Task: estimate the r2SCAN meta-GGA result for LiCaAs (space group P-6m2) (remark: doubtful).
Answer: hole effective mass m_h* harmonically averaged over directions 0.745 m₀

Q: What does HSE06 hybrid DFT give for Ba2AlBiO6 (space group Fm-3m) (remark: doubtful)?
A: The hole effective mass m_h* harmonically averaged over directions is 0.962 m₀.

Q: What does r2SCAN meta-GGA give for K2Al2Po3Te (space group Fmm2)?
A: The hole effective mass m_h* harmonically averaged over directions is 0.545 m₀ and the highest Gamma-point phonon wavenumber of the calculated cell is 318.2 cm⁻¹.

Task: estimate the r2SCAN meta-GGA result for ordered Ba0.5Sr2.5OS2 (space group Cm).
Answer: hole effective mass m_h* harmonically averaged over directions 0.705 m₀, highest Gamma-point phonon wavenumber of the calculated cell 335.3 cm⁻¹ and enthalpy of mixing ΔH_mix from the P-3m1 end members Ba3OS2 and Sr3OS2 2.773 meV/atom

Q: What does r2SCAN meta-GGA give for Mg2VN3 (space group C2/c)?
A: The hole effective mass m_h* harmonically averaged over directions is 0.503 m₀.

Q: What does BLYP give for KLiS (space group P-6m2) (remark: doubtful)?
A: The hole effective mass m_h* harmonically averaged over directions is 1.239 m₀.

Q: What does mTASK give for CsBe4P2As (space group P4/mmm)?
A: The hole effective mass m_h* harmonically averaged over directions is 0.371 m₀.

Task: estimate the DFT (PBEsol) result for GaAl2B2P5 (space group R3m).
Answer: hole effective mass m_h* harmonically averaged over directions 0.354 m₀, modulus of rigidity (Hill average) 61.93 GPa, Hill-averaged Young's modulus 154.9 GPa, C11 184.2 GPa and C12 53.48 GPa